r2SCAN + SOC gives Co4NbSc3 (I4/mmm) a MAE/V of -0.030 MJ/m³ and a magnetic anisotropy ΔE of -0.0058 meV per magnetic atom.
r2SCAN + SOC gives antiperovskite PdMn3N (Pm-3m) a MAE/V of 0.14 MJ/m³ and a magnetic anisotropy ΔE of 0.019 meV per magnetic atom.
r2SCAN + SOC predicts that PtFeTa2 (P4/mmm) has a MAE/V of -1.31 MJ/m³ and a magnetic anisotropy ΔE of -0.50 meV per magnetic atom.
r2SCAN + SOC gives RuMnAs2 (Pmn21) a MAE/V of 0.73 MJ/m³, a magnetic anisotropy ΔE of 0.28 meV per magnetic atom, a μ₀H_a of 3.1 T, a hardness parameter κ of 1.62 and a theoretical (BH)_max of 69 kJ/m³.
r2SCAN + SOC predicts that Cu2MgMnS4 (I-42m) has a MAE/V of 0.082 MJ/m³, a magnetic anisotropy ΔE of 0.079 meV per magnetic atom, a μ₀H_a of 0.90 T, a hardness parameter κ of 1.41 and a theoretical (BH)_max of 10 kJ/m³.
r2SCAN + SOC gives RuCoNbSc (P4mm) a MAE/V of -0.14 MJ/m³ and a magnetic anisotropy ΔE of -0.054 meV per magnetic atom.
r2SCAN + SOC predicts that GaCr2C (R-3m) has a MAE/V of -0.24 MJ/m³ and a magnetic anisotropy ΔE of -0.036 meV per magnetic atom.
r2SCAN + SOC gives RbGdO2 (R-3m) a MAE/V of 0.060 MJ/m³ and a magnetic anisotropy ΔE of 0.026 meV per magnetic atom.
r2SCAN + SOC gives GaVAsO (P4/nmm) a MAE/V of -0.18 MJ/m³ and a magnetic anisotropy ΔE of -0.079 meV per magnetic atom.
r2SCAN + SOC gives MnNi9Al2 (P4/mmm) a MAE/V of -0.22 MJ/m³ and a magnetic anisotropy ΔE of -0.030 meV per magnetic atom.
r2SCAN + SOC predicts that Ni2Pt (C2/m) has a MAE/V of 1.70 MJ/m³, a magnetic anisotropy ΔE of 0.20 meV per magnetic atom, a μ₀H_a of 6.8 T, a hardness parameter κ of 2.33 and a theoretical (BH)_max of 79 kJ/m³.
r2SCAN + SOC predicts that Co2NbY2 (Immm) has a MAE/V of 0.33 MJ/m³ and a magnetic anisotropy ΔE of 0.10 meV per magnetic atom.
r2SCAN + SOC gives Fe2ScCaSi2C (Cm) a MAE/V of 0.039 MJ/m³ and a magnetic anisotropy ΔE of 0.013 meV per magnetic atom.
r2SCAN + SOC predicts that Ni15FeSb4 (P4/mmm) has a MAE/V of -0.19 MJ/m³ and a magnetic anisotropy ΔE of -0.047 meV per magnetic atom.
r2SCAN + SOC gives AlNiFeHf (F-43m) a MAE/V of -0.94 MJ/m³ and a magnetic anisotropy ΔE of -0.33 meV per magnetic atom.
r2SCAN + SOC gives PtCo5 (P-62m) a MAE/V of 2.80 MJ/m³, a magnetic anisotropy ΔE of 0.24 meV per magnetic atom, a μ₀H_a of 4.4 T, a hardness parameter κ of 1.18 and a theoretical (BH)_max of 506 kJ/m³.
r2SCAN + SOC gives FeTiGe (P-62m) a MAE/V of 0.22 MJ/m³ and a magnetic anisotropy ΔE of 0.059 meV per magnetic atom.
r2SCAN + SOC predicts that FeMgGe2 (Cmcm) has a MAE/V of 0.060 MJ/m³ and a magnetic anisotropy ΔE of 0.023 meV per magnetic atom.
r2SCAN + SOC predicts that Fe2Ce2O5S2 (I4/mmm) has a MAE/V of -0.72 MJ/m³ and a magnetic anisotropy ΔE of -0.38 meV per magnetic atom.
r2SCAN + SOC predicts that Fe3MnSc2 (P63/mmc) has a MAE/V of 0.42 MJ/m³ and a magnetic anisotropy ΔE of 0.059 meV per magnetic atom.
r2SCAN + SOC gives NiFe4Ge2 (R-3m) a MAE/V of 0.31 MJ/m³, a magnetic anisotropy ΔE of 0.041 meV per magnetic atom, a μ₀H_a of 0.55 T, a hardness parameter κ of 0.44 and a theoretical (BH)_max of 375 kJ/m³.
r2SCAN + SOC predicts that SrFe2P4O14 (P-1) has a MAE/V of 0.034 MJ/m³ and a magnetic anisotropy ΔE of 0.027 meV per magnetic atom.
r2SCAN + SOC gives Au2Pd5Mn (Pbam) a MAE/V of 0.65 MJ/m³ and a magnetic anisotropy ΔE of 0.50 meV per magnetic atom.
r2SCAN + SOC predicts that Ni7Fe5 (C2/m) has a MAE/V of 0.47 MJ/m³, a magnetic anisotropy ΔE of 0.033 meV per magnetic atom, a μ₀H_a of 0.69 T, a hardness parameter κ of 0.45 and a theoretical (BH)_max of 558 kJ/m³.
r2SCAN + SOC predicts that Co3Si (I4/mcm) has a MAE/V of 0.33 MJ/m³, a magnetic anisotropy ΔE of 0.029 meV per magnetic atom, a μ₀H_a of 3.1 T, a hardness parameter κ of 2.38 and a theoretical (BH)_max of 15 kJ/m³.
r2SCAN + SOC gives Al3Ni12V (P4/mmm) a MAE/V of 0.14 MJ/m³ and a magnetic anisotropy ΔE of 0.030 meV per magnetic atom.
r2SCAN + SOC gives CoNiBa2N2 (Pmmm) a MAE/V of 0.23 MJ/m³ and a magnetic anisotropy ΔE of 0.16 meV per magnetic atom.
r2SCAN + SOC gives FeRh4Ge2 (R-3m) a MAE/V of -0.032 MJ/m³ and a magnetic anisotropy ΔE of -0.020 meV per magnetic atom.
r2SCAN + SOC predicts that MnMoW2B4 (Pmm2) has a MAE/V of 0.062 MJ/m³ and a magnetic anisotropy ΔE of 0.031 meV per magnetic atom.
r2SCAN + SOC predicts that MnHfSb (Pnma) has a MAE/V of 0.66 MJ/m³ and a magnetic anisotropy ΔE of 0.24 meV per magnetic atom.
r2SCAN + SOC gives AgPt3Ni2 (P-3m1) a MAE/V of 2.11 MJ/m³, a magnetic anisotropy ΔE of 0.57 meV per magnetic atom, a μ₀H_a of 16 T, a hardness parameter κ of 4.85 and a theoretical (BH)_max of 22 kJ/m³.
r2SCAN + SOC gives Nb2WCo9 (P4/mmm) a MAE/V of 0.037 MJ/m³ and a magnetic anisotropy ΔE of 0.0036 meV per magnetic atom.